substitutional C on Si sites at the WSi$_2$(110)/TiN(111) interface (tetragonal WSi$_2$, N-terminated TiN), substitution at the most open Si site, coverage one solute per 0.71 nm², 4 and 9 surface cells matched, relative rotation 0.2°, TiN strained 1.2% and 0.4%
functional: DFT (r2SCAN)
remark: not checked against measurements; an idealized interface, with no sites tried inside the TiN
solute segregation energy, referenced to a substitutional site in bulk WSi$_2$ (negative values favour segregation): -0.85 eV

Ru_Si at the (103)[010] symmetric tilt grain boundary in C11b WSi$_2$, Γ = 1/1.00 atoms/nm²
functional: DFT (r2SCAN)
remark: not checked against measurements; the solute relaxes over 1 Å off that site
E$_{seg}$ at the most stable segregation site, relative to a substitutional site in bulk WSi$_2$ (negative if bound): -2.13 eV

Ru substituting for W at the coincidence interface of tetragonal WSi2(110) with Si-terminated 3C-SiC(111), one solute atom per 0.71 nm², matched at 4:9 surface cells, rotated by 0.2°, SiC strained by -1.7% and -2.5%
functional: RPBE
remark: not checked against measurements; an idealized interface, with no sites tried inside the SiC
E$_{seg}$ at the most stable segregation site, relative to a substitutional site in bulk WSi$_2$ (negative if bound): -1.89 eV